Simulation summary

[HISS + one-dimensional multiphonon theory with HSE06 coupling] IGZO in P2/m, complex formed by an interstitial fluorine atom and a substitutional fluorine impurity at the oxygen site, ordered cations, at the O site with nearest neighbours 2 Ga + 2 Zn (d_avg = 1.99 Å), spin moment 1 μB in the +1 charge state and 0 μB in the 0 charge state (remark: near or past the s-wave limit, so it only shows fast capture; such values missed their lab check badly, and real capture can be far faster): hole trapping cross-section at 300 K, direct multiphonon mechanism, trap charge 0 before capture = 8.4e-15 cm²